Calculated properties

Q: What does RPBE on r2SCAN+rVV10 geometries give for an MFM capacitor at 0 V (ferroelectric: tetragonal P4mm PbZr0.5Ti0.5O3 (001), both electrodes: Cr (001)) (16 cation planes thick, ending in (Zr,Ti)O2 below and PbO above, ordered alloy, bcc Cr strained to fit the film, abrupt single-domain model, at the bottom electrode) (remark: the same calculation in r2SCAN+rVV10 missed its lab check; sensitive to spin; a band edge may be pinned at the Fermi level; carriers spilled into the film in r2SCAN+rVV10, so barriers and fields reflect a pinned band edge, not the interface; electrons in the film probably pin an interface's barrier; includes any change in the interface's bonding)?
A: The change in the electron barrier on polarization switching (pointing away from the electrode minus toward it) is 0.48 eV.